1. Hg2Zn3S5 (space group Cm), neutral S vacancy (site 3 of 5), 30-atom cell, from the pure elements: GGA-PBE (remark: doubtful: it includes the strain energy of another functional's geometry) ΔEf 3.35 eV
2. MoReS3Se (space group P3m1), neutral Re vacancy, 24-atom cell, from the pure elements: optB88-vdW (remark: doubtful: it includes the strain energy of another functional's geometry) ΔEf 0.87 eV
3. trigonal ordered In0.25Ga0.25Sc0.5N (space group P3m1, no. 156), V_{Sc}^0 defect (site 2 of 2), 32-atom supercell, elemental reference states: r²SCAN ΔEf 10.46 eV
4. W7Mo (space group P-4m2), neutral Mo vacancy, 32-atom cell, Mo-rich: AM05 (remark: doubtful: it includes the strain energy of another functional's geometry) ΔEf 4.21 eV